According to hybrid DFT (HSE06), NbRuBi [F-43m] has a calculated Eg of 1.1 eV.
At the the learned potential PET-MAD (on structures that it relaxed and DFT didn't) level, melilite-type La2Be2GeO7 (ion: Cu, by: interstitial) shows a MLIP-predicted Em(Cu_i) of 0.67 eV and a ML-potential 3D percolation barrier for interstitial Cu migration of 0.72 eV.